crystal, symmetry, system, method, remark, result
Bi2ZnTe, R3m, -, PET-OMAD-S+D3(BJ) (machine-learned potential), -, lowest optical phonon at the zone centre (negative if imaginary) 27.82 cm⁻¹
CaPdAgSi2, I-4m2, -, LAK, -, formation energy -0.36 eV per atom
Ga4Cu3PdBa2, P-4m2, -, PBEsol, -, bulk modulus 60 GPa
Ga3Y2, Cmcm, -, HISS, -, computed band gap 0.00 eV
CH7N7O4, Pc, pressurized to 1 GPa, rVV10, doubtful, electron effective mass 4.64 electron masses
MgLi2I4, Cmmm, -, HSE06, -, lattice constant a 8.549 Å; lattice constant b 12.02 Å; lattice constant c 4.201 Å; density 4.201 g/cm³; mean distance to the nearest neighbour 2.942 Å
Al2YLaO6, Imm2, -, MACE-MPA-0 (machine-learned potential), -, bulk modulus 187 GPa
SnPt2U, P6_3/mmc, +1.6% (0001) biaxial strain, r²SCAN, doubtful: the cell isn't fully relaxed, "density of states within about 0.2 eV of the Fermi level 1.153 states/eV per atom; spin polarisation near the Fermi level 34.59 %; largest spin moment on one atom 1.933 μB; energy relative to the unstrained cell 5.310 meV/atom; mean in-plane stress, positive in tension 2.449 GPa"